Within DFT (PBEsol), a neutral silver vacancy in NbAu4Ag in P4/mmm, #123 (simulation box of 24 atoms) is found to have a DOS near E_F (about ±0.4 eV) of 0.500 states/eV per atom.
Within rMS-RPBEl, oxygen replacing sulfur (5-fold site) in Sc3S4 in P-1, #2 (on 1 of 16 sublattice sites) is found to have a DOS near E_F (about ±0.4 eV) of 0.295 states/eV per atom.
Within r2SCAN meta-GGA, Hf4Fe4Ir2Rh2AlIn3 in Fmm2, #42 is found to have a V/N of 15.5 A^3/atom.
A (001) film of Ta4Au (about 11 Å thick ({110} on the underlying cubic axes), with Nb for the outermost Ta) was studied in BLYP, where its work function φ equals 4.15 eV.